Calculated properties

r²SCAN+rVV10 gives MoS2 in P63/mmc (2H polytype, in shear on (0001) along [2-1-10], other stresses relaxed) a true shear stress (at 8.8% shear strain) of 0.61 GPa and a true shear stress (at 10.5% shear strain) of 0.51 GPa. hybrid DFT (HSE06) gives a dangling bond on an N atom bonded to two Si, near Si$_3$N$_4$/polar-Al$_{0.25}$Ga$_{0.75}$N interfaces (2.6 Å into the amorphous Si3N4 from interface 2, the N face, (000-1), of Al0.25Ga0.75N against Si3N4) (remark: one site in one model; shallow levels aren't counted) a stable charge with the Fermi level at the VBM of Al0.25Ga0.75N of 1 e and a stable charge with the Fermi level at the CBM of Al0.25Ga0.75N of -1 e. r²SCAN+rVV10//rev-vdW-DF2 predicts that the elementary step CH$_3$* + O* → CH$_2$* + OH* on Ir(100) (remark: not checked against measurements) has a reaction energy (each species adsorbed separately) of -0.47 eV. r²SCAN+rVV10//rev-vdW-DF2 predicts that Al-terminated Ni$_2$Al$_3$(10$\bar{1}$1) with an adlayer of H atoms (1.21 nm² cell) (remark: not checked against measurements) has a mean formation energy per adsorbate (0.8 per nm², against H2(g)) of -0.48 eV, a mean formation energy per adsorbate (4.1 per nm², against H2(g)) of -0.36 eV, a mean formation energy per adsorbate (10.8 per nm², against H2(g)) of -0.23 eV and a mean formation energy per adsorbate (12.4 per nm², against H2(g)) of -0.24 eV. harmonic transition-state theory on RPBE//rev-vdW-DF2 gives CH$_3$CH$_2$OH* dissociation to CH$_3$CHOH* and H* on the Mo(110) surface at a Cp precoverage of 2.3 nm⁻² (1.75 nm² cell) (remark: the reactant is unbound in this method, so this means little) a log10 of the forward rate constant in s⁻¹ (200 °C) of 2.9, a log10 of the forward rate constant in s⁻¹ (300 °C) of 4.5 and a log10 of the forward rate constant in s⁻¹ (400 °C) of 5.7. r²SCAN+rVV10 gives a Si dangling bond (backed by three Si, a centre of the Pb family) near the interface of SiO$_2$/Si(001) (model 2) (1.2 Å into the Si from interface 2, total charge 0, reaction: Si• + H2 → Si-H + H) (remark: one path at one site in one model; the same calculation in HSE06 missed its lab check) a reaction energy from separated reactants to separated products of 1.23 eV. binary-encounter-Bethe (BEB) theory on Hartree-Fock orbitals with an ωB97M-V threshold gives gaseous SeMe(NHMe) (name: methyl(methylamido)selenium) (remark: this method missed its lab check) a peak total electron-impact ionization cross section of 12.3 Å². PBEsol ΔSCF on r²SCAN+rVV10 geometries predicts that a surface Ti atom (bonded to 5 O, and to O of the adsorbate; 1.6 Å below the adsorbate-free surface's top heavy atom) beside the adsorbed product of the step O-Ti(C5Me5)(OMe)2* + H2O → O-Ti(C5Me5)(OH)(OMe)* + MeOH (earlier: Ti(C5Me5)(OMe)3 binds at O-H and loses OMe as MeOH) on hydroxylated anatase TiO2(001), with 4.7 terminal OH per nm² (coverage 0.78 per nm²) (remark: its lab check passed, but had no case like this; the real surface's full reconstruction is left out; the product may have lower forms; less sure, as electrons probably drifted into a level that the hole pulls down; less sure for a transition metal in a compound) has a core-level Ti 2p3/2 binding-energy shift (relative to the substrate's own line) of 0.05 eV. DD-r²SCAN gives a substitutional Al impurity at the Zn site complexed with an O interstitial in monoclinic ZnGaInO$_4$ in P2/m (with its cations ordered, net spin 0 μB at charge +1 and 1 μB at charge 0, in a metastable form at charge +1) (remark: a lower electronic state was found; one charge is never the lowest (negative U); from an extrapolated curve; such values missed their lab check) a relaxation energy (charge 0, from the geometry of charge +1) of 3.88 eV and a Huang Rhys factor (charge 0, from the geometry of charge +1) of 100. r²SCAN + T-matrix and Boltzmann transport gives Y on B's site in cubic BAs in F-43m (charge +2, Y relaxed off the site, no free-carrier scattering) (remark: this method missed its lab check on dopants that give free carriers; rough, as its electronic state depends on the k-points; sensitive to a small gap between the defect's levels) a lattice thermal conductivity at 300 K (1e17 defects/cm³) of 1400 W/(m K), a lattice thermal conductivity at 300 K (1e18 defects/cm³) of 1040 W/(m K), a lattice thermal conductivity at 300 K (1e19 defects/cm³) of 353 W/(m K) and a lattice thermal conductivity at 300 K (1e20 defects/cm³) of 81.7 W/(m K). r²SCAN + T-matrix and Boltzmann transport gives a substitutional P impurity at the Be site in wurtzite BeO in P6$_3$mc (charge +1, no free-carrier scattering, 1e20 defects/cm³) (remark: this method missed its lab check on dopants that give free carriers) a mean phonon-defect scattering rate from the mass change alone (3 THz) of 0.34 ns⁻¹, a mean phonon-defect scattering rate from the mass change alone (4 THz) of 1.3 ns⁻¹, a mean phonon-defect scattering rate from the mass change alone (6 THz) of 12 ns⁻¹, a mean phonon-defect scattering rate from the mass change alone (8 THz) of 90 ns⁻¹, a mean phonon-defect scattering rate from the mass change alone (12 THz) of 53 ns⁻¹ and a mean phonon-defect scattering rate from the mass change alone (16 THz) of 76 ns⁻¹. hybrid DFT (HSE06) predicts that a substitutional B impurity at the Al site complexed with a substitutional Y impurity at the Al site in w-AlN (charge -1, spin 1/2, about Cs symmetry, nucleus: N with 1 B at 1.52 Å, 2 Al at 1.86 Å and 1 Y at 2.17 Å, 1.52 Å from the atom with the most spin) (remark: the sign means little, as η is near 1) has a quadrupole coupling eQVzz/h of ¹⁴N of 1.47 MHz and a field-gradient asymmetry η of 0.97. PBE0-D3(BJ)//ωB97X-D3(BJ) predicts that the addition channel of the gas-phase RuOF$_4$ + H$_2$S reaction leading to Ru(OH)(SH)F$_4$ (remark: not checked against measurements; spin-contaminated; a far lower saddle may exist) has an activation enthalpy at 298 K (from separated reactants, triplet path) of 62.6 kJ/mol. ωB97X-D3(BJ) predicts that the gas-phase ligand exchange Co(acac)2 + SiH(CH3)3 → CoH(acac) + Si(CH3)3(OC(CH3)(CHC(CH3)(O))) (acac: acetylacetonate) has a Co-O distance (reacting bond in the first reactant) of 1.95 Å, a Co-O Mayer bond order (reacting bond in the first reactant) of 0.97, a Hirshfeld charge on the Co in the first reactant of 0.43 e, a Si-H distance (reacting bond in the second reactant) of 1.49 Å, a Si-H Mayer bond order (reacting bond in the second reactant) of 0.94 and a Hirshfeld charge on the Si in the second reactant of 0.36 e. LC-ωPBE-D3(BJ)/SMD//B3LYP-D4 predicts that the wet-etch step in which H$_3$PO$_4$ in water breaks the Sc-N bond of the ScN cluster model ScF$_2$(H$_2$O)-NHSc(OH)$_2$(H$_2$O) (3 further explicit waters, etchant at 1 mol/L, an alternative to the lowest path found, a path on which the metal first binds the new group) (remark: this method missed its lab check; the metal has fewer neighbors than in many solids, so may react far more easily than its film; the metal may hold too few waters; ωB97M-V's barriers on metals are below measured ones; forms with a further bridge, which can be much lower, were left out) has a Gibbs energy barrier at 25 °C (largest rise from the reactants or any minimum reached first) of 62.9 kJ/mol. DFT (r2SCAN) gives an O atom (neighbours In at 2.14 Å (which has 4 O), In at 2.14 Å (4 O), In at 2.17 Å (6 O), Zn at 2.19 Å (4 O); 1.96 Å from the defect) at an O vacancy holding one H (charge -1; as H on metal; the missing O was bonded to 3 In and 1 Zn; nearest metals In at 2.0 Å, Zn at 2.2 Å, In at 2.3 Å, In at 2.3 Å and Ga at 3.0 Å) in amorphous InGaZnO_x (In/Ga/Zn molar ratio 3/1/1) (remark: such values missed their lab check; a learned potential made the glass; it may ionize in a larger cell; metals trap two of the electrons, and in HSE06 such forms are almost never as stable as charge +1; includes a lasting rearrangement of the glass) a quadrupole coupling C_Q of ¹⁷O of -2.36 MHz and a field-gradient asymmetry η of 0.79. r²SCAN on HSE06 geometries gives a substitutional Sr impurity at the Hf site complexed with a substitutional Ta impurity at the Hf site in m-HfO$_2$ (charge 0, spin 1/2, about C1 symmetry, nucleus: Hf with 7 O at 2.02 to 2.46 Å, 2.03 Å from the atom with the most spin) a net spin on the atom (in its Voronoi cell) of -0.014 electrons. r²SCAN ΔSCF gives an O atom (bonded to 2 Si at 1.62 to 1.65 Å with an angle of 141°; 1.9 Å from the defect's centre; 3.3 Å into the amorphous SiO2 from the electrode's outer plane) at an O vacancy (1.7 Å into the amorphous SiO2 from the electrode's outer plane) in a stack of amorphous SiO$_2$ film with W(110) top and bottom electrodes and 1.8 × 10¹⁴ cm⁻² of extra oxygen (remark: atoms' shifts narrowly missed their lab check; one small model of the interface; the stack has a lower, rebuilt form) a core-level O 1s binding-energy shift (relative to the same atom without the defect) of -0.72 eV. hybrid DFT (HSE06) predicts that a substitutional Cd impurity at the Ga site complexed with a substitutional Fe impurity at the Ga site in alpha-GaN (charge 0, spin 2, about C1 symmetry, nucleus: Fe with 4 N at 1.85 to 1.96 Å, part of the defect and with the most spin) has a net spin on the atom (in its Voronoi cell) of 3.809 electrons, a net s spin on the atom (in its PAW sphere) of 0.019 electrons, a net p spin on the atom (in its PAW sphere) of 0.075 electrons and a net d spin on the atom (in its PAW sphere) of 3.631 electrons. DFT-PBEsol gives monolayer AgGaP$_2$S$_6$ with a CuInP$_2$S$_6$-type structure (in a form with no polar shift, on the polar form's lattice) (remark: not checked against measurements; it has no polar well) an energy relative to the polar form of 0.0 meV per 10-atom cell. PBEsol ΔSCF on r²SCAN+rVV10 geometries predicts that an N atom (in C11H24HfN3, which has no bond to the surface; bonded to 2 C and Hf; one of 2 alike) of reacted HfCp(NMe2)3 (turned into C11H24HfN3 (with H from the slab, with no bond to the surface)) on Ru(0001) with 1 ML of H in fcc sites (coverage 0.99 per nm²) (remark: not checked against measurements; other products may be lower; the hole is probably overscreened in this small cell; a charge-transfer final state, so the main line may lie higher) has a core-level N 1s binding-energy shift (relative to N bonded to 2 C and Hf in gaseous HfCp(NMe2)3, a mean over 3 such atoms, after adding the adsorbate-free surface's work function) of 1.23 eV. binary-encounter-Bethe (BEB) theory on G0W0 levels//ωB97X-D3(BJ) gives gaseous TaEtCl4 (name: tetrachloro(ethyl)tantalum) (remark: not checked against measurements) a total electron-impact ionization cross section at 100 eV of 23.2 Å², a total electron-impact ionization cross section at 200 eV of 17.9 Å², a total electron-impact ionization cross section at 500 eV of 10.3 Å² and a total electron-impact ionization cross section at 1000 eV of 6.20 Å². DFT (r2SCAN) predicts that a Zn atom (bonded to 4 O and 1 H; to 5 O without the defect; 1.77 Å from the defect) at interstitial H (charge -1; as H on metal; nearest metals Zn at 1.6 Å, Zn at 1.8 Å, In at 2.6 Å, Ga at 3.1 Å and Ga at 3.4 Å) in amorphous InGaZnO_x (In/Ga/Zn molar ratio 2/3/1) (remark: such values missed their lab check; a learned potential made the glass; usually not the lowest form at this charge; includes a lasting rearrangement of the glass) has a quadrupole coupling C_Q of ⁶⁷Zn of 10.5 MHz and a field-gradient asymmetry η of 0.32. DD-PBE0 on HSE06 geometries predicts that a substitutional B impurity at the C site complexed with a substitutional Be impurity at the Si site in 4H-SiC (4H polytype, charge -2, spin 1/2, on the hexagonal site of Si and the quasi-cubic site of C, about Cs symmetry, nucleus: C with 3 Si at 1.84 to 1.85 Å and 1 Be at 1.85 Å, 3.11 Å from the atom with the most spin, mean of 2 alike) has an isotropic ¹³C hyperfine coupling a of 13.1 MHz, an axial ¹³C hyperfine coupling b (A∥ = a + 2b) of 4.05 MHz and a net spin on the atom (in its Voronoi cell) of 0.037 electrons. RPBE on r²SCAN+rVV10 geometries gives a shorted FeCAP made of (001)-oriented Pca21 HfO$_2$ and W(110) electrodes (8 cation planes thick, bcc W strained to fit the film, abrupt single-domain model, polarization counted from cubic fluorite, with 1/2 H added for each outermost cation at its top interface, polarized toward the top interface) (remark: not checked against measurements) an out-of-plane electric field in the film (negative if it opposes the polarization) of 1.8 MV/cm. ωB97M-V/SMD//B3LYP-D4 gives the first transition state in the aqueous cleavage of the Si-Si bond of SiH2-SiH2 in the ring SiH2(SiH2)5 (a cluster model of amorphous silicon) by HF (3 further explicit waters, etchant at 1 mol/L, associative path; at this point: Si-F forms and 2 H transfers) a Si-Si Wiberg bond order (bond to the leaving group) of 0.83, an intrinsic atomic orbital charge on the central Si of 0.47 e, an intrinsic atomic orbital charge on the leaving Si of 0.07 e and a Si-F Wiberg bond order (forming bond) of 0.25. r²SCAN with semicore states predicts that an In atom (bonded to 5 O at 2.07 to 2.22 Å) in amorphous InGaZnO_x (In/Ga/Zn molar ratio 2/1/1) (defect-free, quenched sample 8) (remark: such values missed their lab check, which had only other elements; a learned potential made the glass) has a quadrupole coupling C_Q of ¹¹⁵In of 183 MHz. DFT (r2SCAN) gives (110) cleavage of cubic V in Im$\bar{3}$m (cut between atomic planes 2.11 Å apart) (remark: r2SCAN probably overstates the clean faces' magnetism) a traction (at a rigid opening of 1.4 Å) of 22.0 GPa, a traction (at a rigid opening of 1.9 Å) of 13.8 GPa, a traction (at a rigid opening of 2.6 Å) of 6.31 GPa and a traction (at a rigid opening of 3.6 Å) of 1.89 GPa. HISS gives the V_O + 2H defect close to the β-Ga$_2$O$_3$($\bar{2}$01)/amorphous SiO$_2$ interface (1.0 Å into the β-Ga2O3 from interface 1) (remark: one site in one model; the passivant doesn't stay bonded at the defect; a nearby site is lower; a lower state of another sort isn't counted; includes a wider rearrangement of the stack; its depth differs with its charge; not checked against measurements) a binding energy (positive if bound) relative to 2 free H atoms (Fermi level at the VBM of β-Ga2O3) of 12.42 eV. PBE0-D3(BJ) on r²SCAN+rVV10 geometries predicts that the reaction Si-C + HCl → Si-Cl + H-C of one molecule with one Si-C bond in a-SiOCN containing 11 at.% H (Si$_{40}$O$_{40}$N$_{18}$C$_{10}$H$_{14}$ cell) (at the bond with the lowest transition state found) (remark: barely checked against measurements; the glass is a bond-switching model; probably about 0.2 eV too low, to judge by coupled cluster on molecules; a higher saddle may lie on the way) has an activation barrier (from the molecule's lowest state beside the bond) of 0.51 eV. DD-PBE0 on r²SCAN geometries gives an Ni atom inserted into amorphous HfAl$_2$O$_5$ (charge +1, Fermi level at mid-gap, mean over cells' lowest sites) (remark: not checked against measurements; a learned potential made the glass; the glass settled further in some cells) a solution energy (against a free Ni atom) of -3.17 eV. r²SCAN ΔSCF gives Ge on Zr's site next to Ti on Zr's site in monoclinic ZrO2 in P21/c (charge -2, atom: O with 1 Ti at 1.85 Å, 1 Ge at 2.02 Å and 1 Zr at 2.18 Å, 1.9 Å from the defect) (remark: such values missed their lab check) a core-level O 1s binding-energy shift (relative to the same site in the perfect crystal) of -0.35 eV, a core-level O 1s binding-energy shift (relative to the mean over O's sites in the perfect crystal) of -0.57 eV, an initial-state part of the O 1s shift (relative to the same site in the perfect crystal) of -0.02 eV and a final-state (screening) part of the O 1s shift (relative to the same site in the perfect crystal) of -0.33 eV.